DFT results

GLLB-SC run on SnSiO₄ (space group Cmmm), under biaxial strain of +1% in the (001) plane finished: calculated direct band gap = 4.291 eV
MACE-MPA-0+D3(BJ) (machine-learned potential) run on Cd3Se2Te (space group P3m1), +1% biaxial strain in the (0001) plane finished: energy relative to the unstrained structure = 1.369 meV atom⁻¹, ⟨σ_∥⟩ (tension positive) = 0.703 GPa
MACE-MPA-0 (machine-learned potential) run on BaPbHf₂S₆ (space group P4/mmm) finished: V/N = 25 Å^3/atom
PBEsol run on KMgP (space group P4/nmm), (110) in-plane biaxial strain of -4.5%, no out-of-plane cell relaxation finished: energy relative to the unstrained structure = 29.92 meV atom⁻¹, ⟨σ_∥⟩ (tension positive) = -4.886 GPa